Simulation summary

formula & space group & case & theory & remark & result \\
\hline
CaY2ZrO6 & R3 & Ti substituting for Y (site 2 of 2), 1 in 8 & HSE12s & - & computed gap between the highest occupied and lowest unoccupied levels 3.588 eV; total magnetic moment per cell 1 μ_B; largest single-site spin moment (m$_{max}$) 0.873 μ_B \\
ordered In$_{0.4}$Ga$_{0.6}$As & Cm & neutral V$_\text{In}$ defect, 30-atom cell & DFT (PBEsol) & - & computed gap between the highest occupied and lowest unoccupied levels 0.000 eV \\
ordered InAs$_{0.75}$Sb$_{0.25}$ & Pmm2 & - & WC & - & computed gap between the highest occupied and lowest unoccupied levels 0.000 eV \\
Ga$_{2}$Ti$_{6}$O & Fm$\bar{3}$m & neutral V$_\text{Ga}$ defect, 36-atom cell & hybrid DFT (HSE06) & doubtful: the moment doesn't fit the electron count, so bands are partly filled on this k-mesh & computed gap between the highest occupied and lowest unoccupied levels 0.000 eV; total magnetic moment per cell 1.5 μ_B; largest single-site spin moment (m$_{max}$) 0.086 μ_B \\
SnPb$_{4}$Se$_{2}$Te$_{3}$ & Cm & neutral Pb$_\text{Se}$ defect (next to 4 Pb and 2 Sn), 30-atom cell & hybrid DFT (HSE06) & - & computed gap between the highest occupied and lowest unoccupied levels 0.000 eV \\
beta-H$_{3}$Fe$_{2}$O$_{3}$Cl & - & Cu$_\text{Fe}$ defect (4-fold site), 1 in 8 & hybrid DFT (HSE06) & - & computed gap between the highest occupied and lowest unoccupied levels 2.116 eV; total magnetic moment per cell 29 μ_B; largest single-site spin moment (m$_{max}$) 3.625 μ_B \\
hexagonal perovskite Ru$_{2}$LaBa$_{3}$O$_{9}$ & - & Rh$_\text{Ru}$ defect, 1 in 4 & r2SCAN+D3(BJ) & - & computed gap between the highest occupied and lowest unoccupied levels 0.102 eV \\
pilsenite (Bi$_{4}$Te$_{3}$) & R$\bar{3}$m & Sn$_\text{Bi}$ defect (6-fold site), 1 in 16 & hybrid DFT (HSE06) & - & computed gap between the highest occupied and lowest unoccupied levels 0.000 eV \\
Sn2Si3 & I-4m2 & neutral Si vacancy (site 3 of 3), 30-atom cell & hybrid DFT (HSE06) & - & computed gap between the highest occupied and lowest unoccupied levels 0.000 eV \\
Hg$_{3}$Cd$_{4}$S$_{5}$Se$_{2}$ & Cm & Sb$_\text{Se}$ defect (next to 3 Cd and 1 Hg), 1 in 6 & DFT (r2SCAN) & - & computed gap between the highest occupied and lowest unoccupied levels 0.000 eV \\
Sb4Te3 & R-3m & Nb substituting for Sb (6-fold site), 1 in 28 & r2SCAN+rVV10 & doubtful: the moment doesn't fit the electron count, so bands are partly filled on this k-mesh & computed gap between the highest occupied and lowest unoccupied levels 0.000 eV \\
ordered Sn$_{0.25}$Ge$_{0.5625}$Si$_{0.1875}$ & P1 & neutral V$_\text{Ge}$ defect (site 3 of 9), 32-atom cell & r2SCAN+D3(BJ) & - & computed gap between the highest occupied and lowest unoccupied levels 0.000 eV \\
vanadium monoselenide & Cmcm & Mo$_\text{V}$ defect, 1 in 16 & WC & - & computed gap between the highest occupied and lowest unoccupied levels 0.024 eV \\
AlSc$_{6}$N$_{7}$ & Immm & Hf$_\text{Sc}$ defect (site 2 of 3), 16.7% Hf & DFT (LDA) & - & computed gap between the highest occupied and lowest unoccupied levels 0.000 eV \\
ordered In$_{0.625}$Ga$_{0.375}$As$_{0.625}$Sb$_{0.375}$ & Cm & neutral As$_\text{Ga}$ defect (site 2 of 3), 48-atom cell & hybrid DFT (HSE06) & - & computed gap between the highest occupied and lowest unoccupied levels 0.063 eV \\
SnGe$_{2}$C & P$\bar{6}$m2 & neutral V$_\text{Ge}$ defect (next to 1 C), 32-atom cell & DFT (PBEsol) & - & computed gap between the highest occupied and lowest unoccupied levels 0.000 eV \\
Ga$_{4}$SrO$_{7}$ & C2/c & P$_\text{O}$ defect (site 1 of 4), 1 in 14 & DFT (r2SCAN) & - & computed gap between the highest occupied and lowest unoccupied levels 0.000 eV \\
InSn11O6F6Br6 & P1 & - & HISS & - & computed gap between the highest occupied and lowest unoccupied levels 1.514 eV; largest single-site spin moment (m$_{max}$) 0.268 μ_B \\
Bi$_{2}$ZnF$_{12}$ & - & O$_\text{F}$ defect (site 2 of 6) in a sheet, 8.33% O & HISS & - & computed gap between the highest occupied and lowest unoccupied levels 5.174 eV; total magnetic moment per cell 1 μ_B; largest single-site spin moment (m$_{max}$) 0.912 μ_B \\
nevskite (BiSe) & P-3m1 & Nb substituting for Bi (site 1 of 3), 1 in 18 & HSE12 & doubtful: the moment doesn't fit the electron count, so bands are partly filled on this k-mesh & computed gap between the highest occupied and lowest unoccupied levels 0.000 eV; total magnetic moment per cell 1.5 μ_B; largest single-site spin moment (m$_{max}$) 1.577 μ_B \\
alpha-Cu3V2O8 & P-1 & Cr substituting for Cu (4-fold site), 1 in 6 & hybrid DFT (HSE06) & - & computed gap between the highest occupied and lowest unoccupied levels 2.153 eV; total magnetic moment per cell 9 μ_B; largest single-site spin moment (m$_{max}$) 3.233 μ_B \\
Mg$_{12}$CSe$_{11}$ & Cc & middle pair & hybrid DFT (HSE06) & - & computed gap between the highest occupied and lowest unoccupied levels 1.964 eV; total magnetic moment per cell 4 μ_B; largest single-site spin moment (m$_{max}$) 1.206 μ_B \\
GeBi$_{4}$Se$_{7}$ & P$\bar{3}$m1 & Sn$_\text{Bi}$ defect (site 2 of 2), 1 in 12 & hybrid DFT (HSE06) & - & computed gap between the highest occupied and lowest unoccupied levels 0.321 eV; total magnetic moment per cell 1 μ_B; largest single-site spin moment (m$_{max}$) 0.213 μ_B \\
stannite CZGS & I$\bar{4}$2m & W$_\text{Zn}$ defect, 1 in 4 & hybrid DFT (HSE06) & - & computed gap between the highest occupied and lowest unoccupied levels 0.000 eV; largest single-site spin moment (m$_{max}$) 1.151 μ_B \\